Computed values

Q: What does PET-OMAD-S+D3(BJ) (machine-learned potential) give for Na6AsPS4Se4 (space group P1, #1) (-0.5% (001) biaxial strain)?
A: The strain energy is 0.158 meV/atom and the mean biaxial stress (tension positive) is -0.256 GPa.